formula  space group  system  theory  result
FeO4  I-42m  -  PET-OMat-S+D3(BJ) (machine-learned potential)  VRH shear modulus G 10.81 GPa; Hill-averaged Young's modulus 22.75 GPa; elastic stiffness constant C11 27.24 GPa; elastic stiffness constant C12 12.61 GPa; elastic stiffness constant C13 -15.59 GPa; elastic stiffness constant C33 58.86 GPa
RhCu2Al4  C2/m  -  PET-OMat-S (machine-learned potential)  VRH shear modulus G 40.61 GPa; Hill-averaged Young's modulus 108.9 GPa; νH 0.341; aggregate compressional wave velocity VP 5.453 km/s; polycrystalline shear wave velocity 2.676 km/s; ΘD (elastic) 370.0 K
ZrTiNi2Si2  R3m  on the lattice of ZrTiPt2Si2  GGA-PBEsol  VRH shear modulus G 61.03 GPa; Hill-averaged Young's modulus 143.7 GPa; elastic stiffness constant C11 159.5 GPa; elastic stiffness constant C12 31.03 GPa; elastic stiffness constant C13 33.36 GPa
WNi4Al3  I4/mmm  -  PET-OMat-S (machine-learned potential)  VRH shear modulus G 68.77 GPa; Hill-averaged Young's modulus 182.3 GPa; elastic stiffness constant C11 307.7 GPa; elastic stiffness constant C12 62.24 GPa; elastic stiffness constant C13 149.1 GPa; elastic stiffness constant C33 233.7 GPa
Pd5In  C2/m  -  PET-OMat-S (machine-learned potential)  VRH shear modulus G 44.25 GPa; Hill-averaged Young's modulus 120.7 GPa; νH 0.364; aggregate compressional wave velocity VP 4.303 km/s; polycrystalline shear wave velocity 1.991 km/s; ΘD (elastic) 264.8 K
TaNbS5  P4/nmm  -  GGA-PBEsol  VRH shear modulus G 17.45 GPa; Hill-averaged Young's modulus 46.66 GPa; elastic stiffness constant C11 82.40 GPa; elastic stiffness constant C12 44.86 GPa; elastic stiffness constant C13 33.71 GPa; elastic stiffness constant C33 54.58 GPa
VCoSi  P-62m  -  MACE-MPA-0 (machine-learned potential)  VRH shear modulus G 86.61 GPa; Hill-averaged Young's modulus 226.8 GPa; elastic stiffness constant C11 296.6 GPa; elastic stiffness constant C12 118.1 GPa; elastic stiffness constant C13 177.9 GPa; elastic stiffness constant C33 242.3 GPa
Mg5BeSSe5  R3  -  r²SCAN  VRH shear modulus G 21.28 GPa; Hill-averaged Young's modulus 56.59 GPa; elastic stiffness constant C11 86.86 GPa; elastic stiffness constant C12 44.62 GPa; elastic stiffness constant C13 37.21 GPa
Na2NiO3  C2/m  on the lattice of Na2PdO3  MACE-MPA-0 (machine-learned potential)  VRH shear modulus G 23.21 GPa; Hill-averaged Young's modulus 58.60 GPa; νH 0.262; aggregate compressional wave velocity VP 4.458 km/s; polycrystalline shear wave velocity 2.531 km/s; ΘD (elastic) 369.4 K
Ta7Mo  C2/m  -  PET-OMat-S (machine-learned potential)  VRH shear modulus G 41.65 GPa; Hill-averaged Young's modulus 116.5 GPa; νH 0.399; aggregate compressional wave velocity VP 3.968 km/s; polycrystalline shear wave velocity 1.625 km/s; ΘD (elastic) 209.2 K
HgInAsS  R3m  -  PET-MAD-S 1.6 (machine-learned potential)  VRH shear modulus G 19.68 GPa; Hill-averaged Young's modulus 52.64 GPa; elastic stiffness constant C11 82.24 GPa; elastic stiffness constant C12 38.27 GPa; elastic stiffness constant C13 36.61 GPa; elastic stiffness constant C33 99.72 GPa
AgPbTeF  P4/nmm  -  GGA-PBEsol  VRH shear modulus G 21.93 GPa; Hill-averaged Young's modulus 58.60 GPa; elastic stiffness constant C11 96.06 GPa; elastic stiffness constant C12 46.47 GPa; elastic stiffness constant C13 49.11 GPa
Ag2HgSnSe3Te  Cm  -  MACE-MPA-0+D3(BJ) (machine-learned potential)  VRH shear modulus G 8.49 GPa; Hill-averaged Young's modulus 23.66 GPa; νH 0.393; aggregate compressional wave velocity VP 2.743 km/s; polycrystalline shear wave velocity 1.151 km/s; ΘD (elastic) 125.9 K
Fr3HBr2  P-3m1  -  r²SCAN  VRH shear modulus G 4.85 GPa; Hill-averaged Young's modulus 12.50 GPa; elastic stiffness constant C11 14.79 GPa; elastic stiffness constant C12 5.96 GPa; elastic stiffness constant C13 8.20 GPa
Ta4HfW5  P4/mmm  -  PET-OMat-S (machine-learned potential)  VRH shear modulus G 58.23 GPa; Hill-averaged Young's modulus 160.3 GPa; elastic stiffness constant C11 302.9 GPa; elastic stiffness constant C12 176.2 GPa; elastic stiffness constant C13 173.6 GPa; elastic stiffness constant C33 301.8 GPa
Ca2LaNbO6  C2/m  -  SevenNet-0 (machine-learned potential)  VRH shear modulus G 47.38 GPa; Hill-averaged Young's modulus 125.7 GPa; νH 0.326; aggregate compressional wave velocity VP 6.308 km/s; polycrystalline shear wave velocity 3.203 km/s; ΘD (elastic) 436.6 K
RhPd4Zn5  P4/mmm  -  MACE-MPA-0 (machine-learned potential)  VRH shear modulus G 40.24 GPa; Hill-averaged Young's modulus 109.9 GPa; elastic stiffness constant C11 156.2 GPa; elastic stiffness constant C12 125.8 GPa; elastic stiffness constant C13 127.7 GPa; elastic stiffness constant C33 151.1 GPa
Y2Pt2Ga3  C2/m  -  SevenNet-l3i5 (machine-learned potential)  VRH shear modulus G 24.40 GPa; Hill-averaged Young's modulus 67.89 GPa; νH 0.391; aggregate compressional wave velocity VP 3.793 km/s; polycrystalline shear wave velocity 1.604 km/s; ΘD (elastic) 200.8 K
ordered GaSb0.25As0.75  P63mc  keeping the Ga4SbP3 lattice  PET-OMat-S (machine-learned potential)  VRH shear modulus G 34.74 GPa; Hill-averaged Young's modulus 91.29 GPa; elastic stiffness constant C11 132.9 GPa; elastic stiffness constant C12 66.04 GPa; elastic stiffness constant C13 44.70 GPa; elastic stiffness constant C33 159.1 GPa
Mn3Fe2Co2  Cm  -  MEAM (force field)  VRH shear modulus G 50.88 GPa; Hill-averaged Young's modulus 138.1 GPa; νH 0.357; aggregate compressional wave velocity VP 5.362 km/s; polycrystalline shear wave velocity 2.530 km/s; ΘD (elastic) 372.6 K
Mo2As2P  Cm  -  MACE-MPA-0 (machine-learned potential)  VRH shear modulus G 60.13 GPa; Hill-averaged Young's modulus 159.1 GPa; highest Γ-point phonon frequency of the simulation cell 309.8 cm^-1; total energy minus that of the Imm2 configuration in which 30% of pairs are unlike -32.07 meV atom⁻¹; νH 0.323; aggregate compressional wave velocity VP 5.565 km/s
Tl2YBiS4  Imma  -  PET-OMAD-S (machine-learned potential)  VRH shear modulus G 20.46 GPa; Hill-averaged Young's modulus 54.59 GPa; highest Γ-point phonon frequency of the simulation cell 264.7 cm^-1; total energy minus that of the P2/m configuration in which 46% of pairs are unlike 111.2 meV atom⁻¹; νH 0.334; aggregate compressional wave velocity VP 3.430 km/s
HgZnSe2  P63mc  -  LDA  VRH shear modulus G 20.37 GPa; Hill-averaged Young's modulus 55.08 GPa; elastic stiffness constant C11 86.08 GPa; elastic stiffness constant C12 49.64 GPa; elastic stiffness constant C13 44.31 GPa; elastic stiffness constant C33 110.9 GPa
InAl3PSb3  R3m  -  PET-OMAD-S (machine-learned potential)  VRH shear modulus G 27.42 GPa; Hill-averaged Young's modulus 70.17 GPa; elastic stiffness constant C11 95.90 GPa; elastic stiffness constant C12 34.40 GPa; elastic stiffness constant C13 29.02 GPa; elastic stiffness constant C33 100.7 GPa